{"compound": "substrate-free HfO2 film 6 cation layers thick, cut parallel to the (010) plane of the monoclinic P21/c crystal", "system": "in-plane lattice relaxed, with areas as cut, bare", "method": "LDA on r2SCAN+rVV10 geometries", "remark": "not checked against measurements", "surface energy (mean of both faces) [J/m²]": 1.6, "total energy relative to the bulk m-phase (P21/c) [meV per cation]": 450.3, "abs(E_vac(top face) − E_vac(bottom face)) [eV]": 0.00}